Computed values

Al$_{2}$Ga$_{6}$AsSb$_{7}$ [P3m1, #156], neutral aluminum vacancy (V$_{Al}$) (site 2 of 2), periodic cell with 48 atoms by r2SCAN meta-GGA => average outward displacement of the defect's nearest neighbors -0.284 angstrom, largest displacement magnitude among host-lattice atoms 0.333 angstrom
MgPb2S3 [P-3m1] by HSE06 hybrid DFT => theoretical energy gap 0.95 eV
ScTaAl4 [F-43m], Hf substituting for Sc, 1 in 4 by DFT (PBEsol) => energy of substitution 0.12 eV
CaSr$_{2}$ [I4/mmm, #139] by HSE06 hybrid DFT => theoretical energy gap 0.00 eV
MoW$_{2}$N$_{3}$ [P-6m2, #187] by PET-MAD-S 1.6 (machine-learned potential) => V/N 10.1 Å^3/atom
PdRhFe [P4/nmm, #129], (110)-oriented surface, 7.6 Å thick layer by DFT (PBEsol) => avg. NN distance r$_{NN}$ 2.526 angstrom, slab thickness between the outermost nuclei 5.848 angstrom, minimum nearest-neighbour distance 2.470 angstrom
CdCo2F6 [P-31m] by BLYP => total magnetic moment per atom 0.67 μB per atom
molybdenum dioxide, (111) slab, ~8 Å thick, outermost O replaced by S by HSE06 hybrid DFT (remark: doubtful: the run may have ended in a false, metastable or unconverged electronic or spin state) => total magnetic moment per atom 0.22 μB per atom
ZnCoHfSc [P4mm, #99] by PET-OMat-S (machine-learned potential) (remark: without LO-TO splitting) => highest optical phonon frequency at Γ 230 cm^-1
Ga$_{4}$PAsSb$_{2}$ [Pmm2, #25] by HSE06 hybrid DFT => theoretical widest band gap in the vicinity of the Fermi level 0.730 eV, theoretical gap between the highest occupied and lowest unoccupied levels 0.730 eV
Rh$_{3}$Ta, (0001) slab, ~11 Å thick, outermost Rh replaced by Co by HSE12s => total magnetic moment per atom 0.44 μB per atom
Fe$_{4}$ZrHf$_{3}$ [P4/mmm, #123], (110)-oriented surface, 8.8 Å thick layer by MACE-MPA-0 (machine-learned potential) => E$_{surf}$ 1.90 J/m²
Zn$_{5}$NiSc$_{6}$ [Cmmm, #65], (010)-oriented surface, 20.8 Å thick layer by DFT (PBEsol) => work function Φ 3.86 eV
ScNbSi [P4/nmm], (100) surface, 9.6 Å film by HSE06 hybrid DFT => D(E) averaged from about 0.2 eV below to about 0.2 eV above E$_{F}$ 0.606 states/eV per atom
SnGeO4 [Pmmm], (001) surface, 9.8 Å film by HSE03 => electron affinity 5.32 eV
Au$_{3}$Na$_{2}$RbSb$_{2}$ [R-3m, #166] by HSE06 hybrid DFT => V/N 27.8 Å^3/atom
MnRbAs [P4/nmm, #129], neutral arsenic vacancy (V$_{As}$), periodic cell with 24 atoms by DFT (PBEsol) (remark: doubtful: this method may have relaxed the cell to another structure than the given one) => D(E) averaged from about 0.4 eV below to about 0.4 eV above E$_{F}$ 0.469 states/eV per atom, spin polarization P close to the Fermi level -1.61 %, total spin moment m$_{s}$ of the cell 0.545 μB, largest atomic spin magnetic moment 3.642 μB
PdTa$_{3}$ [Pm-3n, #223] by DFT (PBEsol) => Hill-averaged shear modulus G$_{H}$ 92.65 GPa, VRH Young's modulus 244.4 GPa, c$_{11}$ 431.1 GPa, c$_{12}$ 121.9 GPa, c$_{44}$ 64.91 GPa, Γ-point frequency of the computational cell's topmost phonon branch 247.0 cm^-1
Ni$_{3}$Si$_{4}$ [R-3m, #166], (11-20)-oriented surface, 9.0 Å thick layer by MVS => work function Φ 5.02 eV
TaTi$_{2}$B$_{6}$ [P-31m, #162], neutral tantalum-on-titanium antisite defect (Ta$_{Ti}$), periodic cell with 54 atoms by r2SCAN meta-GGA => average outward displacement of the defect's nearest neighbors 0.019 angstrom, largest displacement magnitude among host-lattice atoms 0.020 angstrom
Ni$_{4}$YAs$_{2}$ [P4$_{2}$/mnm, #136], neutral arsenic vacancy (V$_{As}$), periodic cell with 28 atoms by r2SCAN meta-GGA => D(E) averaged from about 0.4 eV below to about 0.4 eV above E$_{F}$ 0.790 states/eV per atom
ZnMo$_{3}$ [Pm-3n, #223], neutral hydrogen interstitial (H$_{i}$), supercell of 32 atoms, under molybdenum-rich conditions by r2SCAN meta-GGA => defect formation enthalpy ΔH$_{f}$ 0.06 eV
Ta4V2Si5 [C2/c], Ge substituting for Si (next to 3 Si, 5 Ta and 2 V), 1 in 20 by r2SCAN meta-GGA => energy of substitution 0.58 eV
In$_{3}$AuMg$_{12}$ [P4/mmm, #123], lead atom occupying an indium lattice site (Pb$_{In}$) (site 1 of 2), 1/6 substitution by DFT (PBEsol) => energy of substitution 0.06 eV